formula; symmetry; system; method; result; observed
silicon diphosphate; P6_3/m; (0001) in-plane biaxial strain of +2%; DFT (LDA); me* 0.54 m_e; -
trimagnesium diphosphide; C2/m; -; mBEEF; calculated band-gap energy 1.99 eV; Mg3P2 (Ia-3): band gap 1.6 eV (approximate value)
NbS; P-6m2; +2.25% biaxial strain in the (0001) plane; SG4; "density of states N(E) averaged over approximately EF ± 0.2 eV 0.625 states/eV per atom; mean carrier speed at the Fermi energy 5.590 10⁵ m/s; strain energy Es 14.43 meV/atom; average in-plane normal stress (+ tensile, − compressive) 6.838 GPa"; -
W2TiMoS8; P3m1; -; r2SCAN+rVV10; "ρ_calc 5.788 g/cm^3; average nearest-neighbor distance 2.411 angstrom; unit-cell edge length a 3.208 angstrom; lattice constant c 24.71 angstrom; average distance from the S site to its 3 nearest neighbors 2.411 angstrom"; -